Calculated properties

Compound & Space group & Theory & Result \\
\hline
ordered Hf1.5Zr0.5Zn & P4/mmm, #123 & DFT (r2SCAN) & mean Bader charge (Hf) 0.57 e; mean Bader charge (Zr) 0.54 e; mean Bader charge (Zn) -1.13 e \\
Na2SnGeP2 & P3m1, #156 & r2SCAN+rVV10 & mean Bader charge (Na) 0.83 e; mean Bader charge (Sn) 0.34 e; mean Bader charge (Ge) 0.16 e; mean Bader charge (P) -1.08 e \\
SrCuZn & C2/m & DFT (r2SCAN) & mean Bader charge (Sr) 1.28 e; mean Bader charge (Cu) -0.77 e; mean Bader charge (Zn) -0.51 e \\
Zr9In2Sn & P4/mmm, #123 & DFT (r2SCAN) & mean Bader charge (Zr) 0.52 e; mean Bader charge (In) -1.49 e; mean Bader charge (Sn) -1.66 e \\
YPtAg2 & I4/mmm, #139 & DFT (r2SCAN) & mean Bader charge (Y) 1.75 e; mean Bader charge (Pt) -1.22 e; mean Bader charge (Ag) -0.26 e \\
YAgSnSe3 & Cmcm, #63 & DFT (r2SCAN) & mean Bader charge (Ag) 0.12 e; mean Bader charge (Y) 1.94 e; mean Bader charge (Sn) 1.03 e; mean Bader charge (Se) -1.03 e \\
BaHfS3 & P4/mbm, #127 & DFT (r2SCAN) & mean Bader charge (Ba) 1.56 e; mean Bader charge (Hf) 2.27 e; mean Bader charge (S) -1.27 e \\
CuSbOSe & Pmc21, #26 & DFT (r2SCAN) & mean Bader charge (Cu) 0.33 e; mean Bader charge (Sb) 1.70 e; mean Bader charge (O) -1.29 e; mean Bader charge (Se) -0.75 e \\
Sc3AlN & Cmmm, #65 & DFT (r2SCAN) & mean Bader charge (Sc) 1.36 e; mean Bader charge (Al) -1.99 e; mean Bader charge (N) -2.07 e \\
Pd5HgP & P4/mmm & DFT (r2SCAN) & mean Bader charge (Pd) -0.04 e; mean Bader charge (Hg) 0.12 e; mean Bader charge (P) 0.10 e \\
RhAl7 & Fm-3m & DFT (r2SCAN) & mean Bader charge (Rh) -2.26 e; mean Bader charge (Al) 0.32 e \\
CsRb2CeF6 & P21/c, #14 & r2SCAN+U & mean Bader charge (Cs) 0.92 e; mean Bader charge (Rb) 0.91 e; mean Bader charge (Ce) 2.29 e; mean Bader charge (F) -0.84 e \\